Simulation summary

1. La4CoSn (F-43m): r²SCAN (remark: the magnetic order is undecided) magnetization M 0.04 μB per atom
2. Na (110) on top of cubic CdSe (110): r²SCAN+rVV10 minimum interfacial distance 2.83 Å, interface dipole potential step ΔV -1.97 eV
3. monolayer PtSe2 on As(0001): r²SCAN+rVV10 with HSE06 band edges (remark: this method failed a lab check: a barrier's change between two contacts, against spectra) φ_Bn 0.361 eV, φ_Bp 1.38 eV
4. MgO (100) on top of Ag3PO4 (100): r²SCAN+rVV10 with HSE06 band edges barrier height for holes going from MgO to Ag3PO4 0.111 eV, barrier height for electrons going from Ag3PO4 to MgO 5.03 eV
5. Ba6Ga2O8(O2) (I4/m): r²SCAN bulk modulus 70 GPa
6. FePt (001)/ZnAl2O4 (110), fit 2: r²SCAN+rVV10 with HSE06 band edges (remark: this method failed a lab check: a barrier's change between two metals on one substrate) φ_Bn 1.72 eV, φ_Bp 4.32 eV
7. As (01-12)/monolayer MoS2 contact: r²SCAN+rVV10 with HSE06 band edges (remark: this method failed a lab check: a barrier's change between two contacts, against spectra) φ_Bn 0.380 eV, φ_Bp 1.70 eV
8. TiC (100)/Th3P4 (100): r²SCAN+rVV10 with HSE06 band edges (remark: this method failed a lab check: a barrier's change between two metals on one substrate) φ_Bn -0.288 eV, φ_Bp 0.834 eV
9. Tm (10-10) on top of Nb5Si3 (100): r²SCAN+rVV10 ideal work of separation 3.14 J m⁻², minimum interfacial distance 2.71 Å, CPD -0.808 eV
10. Co impurity in Ni at T = 750 K: r²SCAN free energy of grain boundary segregation -0.088 eV, most negative segregation energy -0.047 eV, volume change per solute atom 0.171 Å³
11. P63/mmc V2GaC(0001) on P63/mmc Hf(0001): r²SCAN+rVV10 ideal work of separation 4.73 J m⁻², minimum interfacial distance 2.59 Å, CPD 0.376 eV
12. SnSbTe3 (P2_1/m): r²SCAN shear modulus μ 9 GPa, Young's modulus 24 GPa
13. Ba2ZrO4 (001) on top of TiO2 (100) [P4_2/mnm]: r²SCAN+rVV10 ideal work of separation 0.429 J m⁻², minimum interfacial distance 2.96 Å, interface dipole potential step ΔV -1.45 eV
14. RuSe2 (100) on top of cubic CdS (110), fit 2: r²SCAN+rVV10 with HSE06 band edges barrier height for holes going from RuSe2 to CdS 0.396 eV, barrier height for electrons going from CdS to RuSe2 -0.488 eV
15. ZrTe2 (0001) on top of rhombohedral InSe (0001): r²SCAN+rVV10 (remark: this method failed a lab check: work of separation) ideal work of separation 0.291 J m⁻²
16. P63mc ZnO(10-10) on I41/amd TbVO4(110): r²SCAN+rVV10 ideal work of separation 1.01 J m⁻², minimum interfacial distance 1.99 Å, interface dipole potential step ΔV -0.776 eV
17. Pnma NiGe(011) on Pm-3m NdCd(100), fit 2: r²SCAN+rVV10 ideal work of separation 2.96 J m⁻², minimum interfacial distance 2.75 Å, CPD 1.94 eV
18. KPrTe2 (0001) on top of rhombohedral Al2O3 (0001): r²SCAN+rVV10 with HSE06 band edges (remark: 4f levels left out) barrier height for holes going from KPrTe2 to Al2O3 3.01 eV, barrier height for electrons going from Al2O3 to KPrTe2 -3.58 eV
19. Pm-3m LaCd(110) on Pm-3m BaZrO3(100), fit 2: r²SCAN+rVV10 with HSE06 band edges (remark: this method failed a lab check: a barrier's change between two metals on one substrate) φ_Bn 0.231 eV, φ_Bp 4.45 eV
20. Mo2GaC (0001) on top of tetragonal ZrO2 (101), fit 2: r²SCAN+rVV10 (remark: this method failed a lab check: work of separation) ideal work of separation 2.09 J m⁻²
21. Ta2Se/monolayer ZrSe2 contact: r²SCAN+rVV10 unrelaxed work of separation W_sep 0.417 J m⁻², out-of-plane spacing between the 2D layer and the electrode 3.08 Å, contact work function 3.79 eV, ΔE_vac on adding the sheet 1.33 eV
22. Ir (100)/monolayer WSSe (S side down) contact: r²SCAN+rVV10 with HSE06 band edges (remark: this method failed a lab check: a barrier's change between two contacts, against spectra) φ_Bn 0.803 eV, φ_Bp 1.13 eV
23. β-AlGa0.75In0.25O3–β-Ga1.5Al0.5O3 heterointerface on a (−201) β-Al0.75Ga1.25O3 substrate: a dielectric-dependent hybrid with spin–orbit coupling (remark: this method failed a lab check: barrier for holes) barrier height for holes going from β-AlGa0.75In0.25O3 to β-Ga1.5Al0.5O3 0.0348 eV
24. Pbcn Mo2C(101) on P42/mnm IrO2(100): r²SCAN+rVV10 ideal work of separation 3.99 J m⁻², minimum interfacial distance 1.90 Å, CPD -1.90 eV